With PET-OMat-S (machine-learned potential), we obtain for NiOsAl₄B₄ (space group P4/m, tetragonal) a B0 of 203 GPa.

Calculations on La₂PuB₆C₃ (space group R-3m, rhombohedral) with PET-OMat-S (machine-learned potential) (remark: not the ground state) yield a B0 of 147 GPa.

Calculations on MgHg₃STe₃ (space group Amm2, orthorhombic) with GGA-PBEsol yield a B0 of 43 GPa.

With GGA-PBEsol, we obtain for Cd₂Zn₂S₃Te (space group R3m, rhombohedral) a B0 of 59 GPa.

With r²SCAN, we obtain for MgZnTe₂ (space group Pmn2₁, orthorhombic) a B0 of 43 GPa.

With GGA-PBEsol, we obtain for CaFe2SiP (space group I4mm) a B0 of 121 GPa.

Calculations on CaRhBi (space group Pnma, orthorhombic) with GGA-PBEsol yield a B0 of 81 GPa.

With PET-OMAD-S (machine-learned potential), we obtain for HfV₅ (space group P2/m, monoclinic) a B0 of 146 GPa.

Calculations on Nb₄MnFe₅Al₂ (space group Amm2, orthorhombic) with r²SCAN yield a B0 of 180 GPa.

With Stillinger-Weber (force field), we obtain for Cd₃Zn₂S₃Te₂ (space group I-4m2, tetragonal) a B0 of 65 GPa.

With SevenNet-l3i5 (machine-learned potential), we obtain for V₄Cr₃Mo₂ (space group Cm, monoclinic) a B0 of 217 GPa.

Calculations on Pd₃Pt₃AlIn (space group C2/m, monoclinic) with SevenNet-0 (machine-learned potential) yield a B0 of 186 GPa.

With PET-OMat-S (machine-learned potential), we obtain for La₂Sc₂Sb₂P (space group I4/mmm, tetragonal) a B0 of 61 GPa.

Calculations on MoFeCo₃ (space group P1, triclinic) with CHGNet 0.3.0 (machine-learned potential) yield a B0 of 192 GPa.

With r²SCAN, we obtain for Ba₆Au₃SbAs₂ (space group Immm, orthorhombic) a B0 of 37 GPa.

With MACE-MPA-0 (machine-learned potential), we obtain for Zr3Ti5Co2Ag6 (space group I4mm) a B0 of 109 GPa.

With GGA-PBEsol, we obtain for CaNi2In2 (space group P-1) a B0 of 73 GPa.

Calculations on TaWN (space group P3m1, trigonal) with GGA-PBEsol yield a B0 of 317 GPa.

Calculations on Ga₂PSb (space group Pmn2₁, orthorhombic) with r²SCAN yield a B0 of 67 GPa.

Calculations on MgCdHg₂Se₄ (space group I-42m, tetragonal) with PET-OMat-S (machine-learned potential) yield a B0 of 43 GPa.

With SevenNet-0 (machine-learned potential), we obtain for Sr2Au2Al (space group Fdd2) a B0 of 39 GPa.

With SevenNet-0 (machine-learned potential), we obtain for melilite-type Sr₂ZnGe₂OS₆ a B0 of 41 GPa.

With rVV10, we obtain for GeSb4Se4 (space group P-3m1) a B0 of 40 GPa.

With PET-MAD-S 1.6+D3(BJ) (machine-learned potential), we obtain for Fr₄NaAg₃S₄ (space group C2/m, monoclinic) a B0 of 15 GPa.

With GGA-PBEsol, we obtain for Ca₃Co₄Ga₂ (space group C2/m, monoclinic) a B0 of 76 GPa.

With MACE-MPA-0 (machine-learned potential), we obtain for BaSc2HfO6 (space group Pmc21) a B0 of 146 GPa.

With PET-MAD-S 1.6 (machine-learned potential), we obtain for TiRuRhZn (space group P4mm, tetragonal) a B0 of 188 GPa.

With PET-MAD-S 1.6 (machine-learned potential), we obtain for Sc₃AsS₂ (space group P-3m1, trigonal) a B0 of 90 GPa.

Calculations on FeRhAl2 (space group P4/mmm) with GGA-PBEsol yield a B0 of 203 GPa.

Calculations on Cd5ZnS2Se4 (space group P31m) with MACE-MPA-0 (machine-learned potential) yield a B0 of 45 GPa.

With PET-OMat-S+D3(BJ) (machine-learned potential), we obtain for PtTeSe₄ (space group P-1, triclinic) a B0 of 44 GPa.

With GGA-PBEsol, we obtain for Co₅Ag₃ (space group Imm2, orthorhombic) a B0 of 174 GPa.